First-principles data

Calculations on trigonal ordered K0.5Na0.5Cl (P-3m1, No. 164) (+1.5% equibiaxial strain in (0001)) with rev-vdW-DF2 yield an effective mass of electrons of 0.42 m_e. With DFT-PBE, we obtain for GeHf2N4 (P21/m) (remark: doubtful) an effective mass of electrons of 0.45 m_e.